First-principles data

Formula	Space group	Method	Rh orbital moment for magnetization along the b axis [Bohr magnetons]	Orbital moment μL of Rh for spins parallel to the c axis [Bohr magnetons]
Ca2RhO4	Cmmm	r2SCAN + SOC	0.168	0.089